{"formula": "Se2 Sn1", "case": "2D form, +2.4% biaxial strain in its plane", "xc": "DFT-PBE", "mean distance to the closest neighbouring atom [Å]": 2.772, "out-of-plane distance between the outermost atoms [Å]": 3.132, "shortest bond length from Sn to its first coordination sphere [Å]": 2.772, "longest Sn bond length in the first coordination shell [Å]": 2.772}
{"formula": "Mo1 Se1 Te1", "case": "2D form, +1.5% biaxial strain in its plane", "xc": "DFT-PBE", "remark": "without LO-TO splitting", "highest phonon wavenumber at q = 0 (without LO–TO splitting) [cm⁻¹]": 311}
{"formula": "Sb2SiO5", "sg": "Cmc21", "xc": "DFT-PBE", "formation energy [eV/atom]": -1.8}
{"formula": "Ba1 Ce1 Na1 O6 Sb1", "sg": "F-43m", "case": "-1.5% uniaxial strain along [111], other dimensions held", "xc": "DFT-PBEsol", "strain energy Es [meV atom⁻¹]": 2.292, "tension-positive uniaxial stress [GPa]": -3.139}
{"formula": "Co1 O3 P1", "sg": "P4mm", "case": "at 5 GPa", "xc": "DFT-PBE", "DOS within ~0.2 eV of EF [states/eV per atom]": 0.472}
{"formula": "CdZn3O4", "sg": "Cm", "case": "-1% uniaxial strain along [100]", "xc": "DFT-PBE", "mh* (harmonic average over directions) [m0]": 0.241, "strain energy Es [meV atom⁻¹]": 0.421, "tension-positive uniaxial stress [GPa]": -0.925}
{"formula": "As1 Cl1 Ta1", "case": "2D form, +1.6% uniaxial strain along a shortest lattice vector", "xc": "DFT-PBEsol", "remark": "doubtful: the cells may differ in a second way, such as a distortion that only some of them made, so their differences needn't come from the stated change", "mean distance to the closest neighbouring atom [Å]": 2.560, "out-of-plane distance between the outermost atoms [Å]": 3.805, "shortest bond length from As to its first coordination sphere [Å]": 2.702, "longest As bond length in the first coordination shell [Å]": 2.713, "in-plane lateral strain [%]": -2.625}
{"formula": "In1 K2 Tl1", "sg": "F-43m", "xc": "DFT-PBE", "lowest optical phonon frequency at Γ (imaginary shown as negative) [cm⁻¹]": 61.14}